Within DFT (r2SCAN), the point defect N_O (2-fold site) in NiV₂O₆ (nickel(II) metavanadate) [Amm2] (doped with 4.17% nitrogen) is found to have a net spin moment of the cell of 9 μB and a largest spin moment on one atom of 1.734 μB.
The point defect Si_Al in AlPd₃ [P4/mbm] (sublattice concentration 1/8) was studied in DFT (PBEsol), where its substitution energy equals 0.23 eV.
Within hybrid DFT (HSE06), SnZr₃ (001) [Cmcm] (10.3 Å slab) is found to have a density of states within about 0.2 eV of the Fermi level of 0.887 states/eV per atom.
Within HSE06+D3(BJ), a free-standing 2D crystal of VHfSe₃Te [Cm] (number of layers: 1) is found to have a net magnetic moment of 0.25 μB per atom.
Within PET-OMAD-S (machine-learned potential), Pd3Ag2S [P4132] is found to have a lowest optical phonon at the zone centre (negative if imaginary) of 52.88 cm⁻¹.
Al₃NiPt₂Zr₃ [P6̄2m] was studied in DFT (r2SCAN), where its volume equals 17.1 Å³ per atom.
AuKTe₂ (100) [P4/mbm] (4.0 Å slab) was studied in revTPSS (remark: doubtful: it includes the strain energy of another functional's geometry), where its surface energy equals 0.14 J/m².
Within AM05, the point defect V_Ni (q = 0) (site 1 of 3) in Ni₂RhTa [Amm2] (32-site supercell) is found to have a density of states within about 0.4 eV of the Fermi level of 0.513 states/eV per atom.
A neutral O vacancy (site 2 of 3) in CoGeO3 [C2/c] (40-atom cell) was studied in DFT (r2SCAN), where its net spin moment of the cell equals 24 μB and its largest spin moment on one atom equals 2.651 μB.
Within DFT (PBEsol), the point defect Sn_Sb in PdCa₆Sb₂ [P6̄2m] (doped with 25% tin) is found to have a density of states within about 0.4 eV of the Fermi level of 0.650 states/eV per atom.
The point defect Zn_In (site 2 of 3) in In₈AgCa₂ [P4/mmm] (sublattice concentration 1/32) was studied in DFT (PBEsol), where its density of states within about 0.4 eV of the Fermi level equals 0.430 states/eV per atom.
Within DFT (r2SCAN), the point defect V_O (q = 0) in RhIrSrO₆ [P312] (27-site supercell) is found to have a mean outward shift of the defect site's first shell of neighbours of -0.013 Å and a largest shift of a host atom of 0.264 Å.